Simulation summary

Task: estimate the LDA result for the silver zinc gallium oxide AgZn₂GaO₄ (space group P2/m, #10) (+2.4% uniaxial strain along [001]).
Answer: m_e* 0.39 m₀

Q: What does LDA give for intermetallic Mo₃Ag (space group Pm3̄m, #221)?
A: The D(E) averaged from about 0.2 eV below to about 0.2 eV above E_F is 0.598 states/eV per atom and the average Fermi velocity is 6.422 10⁵ m/s.

Q: What does PET-OMat-S (machine-learned potential) give for the cadmium lead selenide CdPbSe₂ (space group P3m1, #156)?
A: The heat of formation is -0.49 eV/atom.

Q: What does PET-OMat-S (machine-learned potential) give for Hf₅C₂N₃ (space group I4/mmm, #139)?
A: The lowest optical phonon frequency at Γ (imaginary shown as negative) is 87.14 cm-1.

Q: What does LDA give for intermetallic Ru₃Ir₅ (space group Amm2, #38) (remark: doubtful: the k-mesh, or the interpolation on it, may be too coarse)?
A: The D(E) averaged from about 0.2 eV below to about 0.2 eV above E_F is 0.975 states/eV per atom.

Q: What does RPBE give for dicopper oxide (space group Pn3̄m, #224)?
A: The Poisson's ratio (Hill) is 0.458, the longitudinal acoustic velocity (polycrystalline average) is 4.518 km/s, the polycrystalline transverse sound velocity is 1.264 km/s and the Debye temperature from elastic wave velocities is 178.5 K.
Experimentally, it has a Poisson's ratio of 0.453 (Cu2O type, 293 K, Hill average from single-crystal elastic constants, ultrasonic pulse), a longitudinal speed of sound of 4.5 km/s (single crystal) and a Debye temperature of 188 K.

Task: estimate the PBE+D3(BJ) result for MoSSe (space group P3̄m1, #164) (P-3m1 order with 25% unlike pairs).
Answer: energy measured from that of the P6̄m2 ordering with an unlike-pair fraction of 30% -2.682 meV atom⁻¹

Task: estimate the PBEsol result for PtNiSi2 (space group P4mm) (+1% uniaxial strain along [100]).
Answer: cell volume per atom 12.9 Å3/atom

Q: What does LDA give for a 2D slab of scandium indium selenide ScInSe₃?
A: The workfunction is 6.32 eV.

Q: What does PET-OMAD-S (machine-learned potential) give for a sheet of Bi4S3Te3 (+1% uniaxial strain in its plane, at right angles to a shortest lattice vector)?
A: The total energy per atom referenced to zero strain is 0.419 meV atom⁻¹ and the 2D uniaxial stress σ (positive in tension) is 0.447 N/m.

Task: estimate the SevenNet-l3i5 (machine-learned potential) result for intermetallic MnPt₂Pd₉ (space group P3̄m1, #164) (remark: without LO-TO splitting).
Answer: maximum zone-center phonon frequency (no LO-TO splitting) 205 cm-1

Task: estimate the rev-vdW-DF2 result for Co₂PF (space group R3m, #160).
Answer: calculated energy band gap 0.00 eV

Task: estimate the LDA result for NbTi3Si2Ge2 (space group Pmmm) (-2% uniaxial strain along [001]).
Answer: D(E) averaged from about 0.2 eV below to about 0.2 eV above E_F 0.590 states/eV per atom, total energy per atom referenced to zero strain 2.549 meV atom⁻¹ and uniaxial tensile stress (negative in compression) -2.756 GPa

Q: What does PBE give for tetragonal perovskite monostrontium ruthenate (space group I4/mcm, #140) (+1% uniaxial strain along [110])?
A: The average transverse strain is -0.246 %.

Task: estimate the WC result for cubic perovskite BiAlO₃ (space group Pm3̄m, #221) (started as Pm-3m).
Answer: heat of formation -2.11 eV/atom

Q: What does PBE give for ordered W₀.₅Mo₀.₅SeTe (space group Imm2, #44) (+2% uniaxial strain along [001])?
A: The calculated min. direct gap is 0.891 eV.

Task: estimate the r2SCAN+rVV10 result for ordered Mg₀.₂Hg₀.₈S (space group I4̄, #82) (+3% uniaxial strain along [110]).
Answer: calculated energy band gap 0.47 eV

Task: estimate the HSE03 result for the tin cadmium telluride SnCdTe₂ (space group R3̄m, #166).
Answer: calculated energy band gap 0.00 eV

Q: What does PBEsol give for ordered In₀.₄Ga₀.₆P₀.₄As₀.₆ (space group Cm, #8) (+0.5% biaxial strain in the (010) plane)?
A: The a is 13.50 Å, the lattice constant b is 4.045 Å, the unit-cell parameter c is 10.00 Å, the volumetric mass density is 5.061 g/cc, the avg. NN distance r_NN is 2.440 Å and the minimum distance from In to its nearest neighbors is 2.537 Å.

Task: estimate the PBEsol result for KLaFeBiO₆ (space group F4̄3m, #216) (on the lattice of KLaFeNbO6).
Answer: magnetic moment per atom 0.26 μB/atom

Q: What does PBE+D3(BJ) give for In4SeS3 (space group P1) (+1.5% biaxial strain in the (001) plane)?
A: The hole effective mass (harmonic mean over directions) is 0.320 m₀, the total energy per atom referenced to zero strain is 1.868 meV atom⁻¹ and the average in-plane normal stress (+ tensile, − compressive) is 0.866 GPa.

Q: What does PET-OMat-S (machine-learned potential) give for intermetallic Fe₂PtNi (space group Pmmm, #47) (+1.5% biaxial strain in the (010) plane)?
A: The total energy per atom referenced to zero strain is 3.828 meV atom⁻¹ and the average in-plane normal stress (+ tensile, − compressive) is 3.079 GPa.

Task: estimate the PBE+U result for CsCu3O2 (space group P-3m1).
Answer: lowest optical phonon frequency at Γ (imaginary shown as negative) 32.13 cm-1

Q: What does optB88-vdW give for HfSnS4 (space group P-3m1)?
A: The calculated energy band gap is 0.79 eV.